First-principles data

## CuAlP₂Se₆ monolayer isostructural with monolayer CuInP₂S₆, nonpolar reference, fully relaxed
DFT-PBEsol results
remark: not checked against measurements
energy relative to the polar form: -22.95 meV per 10-atom cell

## CuInP₂Se₆ monolayer isostructural with monolayer CuInP₂S₆, εxx = εyy = +4%, non-polar configuration with a and b of the polar phase
HSE06 on r2SCAN+rVV10 geometries results
remark: not checked against measurements
energy relative to the polar form: 219.55 meV per 10-atom cell

## CuGaP₂S₆ monolayer isostructural with monolayer CuInP₂S₆, in a form with the mobile ion in the middle plane, moved towards the phosphorus, on the polar form's lattice
DFT-r2SCAN results
remark: not checked against measurements
energy relative to the polar form: 272.52 meV per 10-atom cell

## CuYP₂S₆ monolayer isostructural with monolayer CuInP₂S₆, nonpolar reference, fully relaxed
r2SCAN+rVV10 results
remark: not checked against measurements
energy relative to the polar form: 172.07 meV per 10-atom cell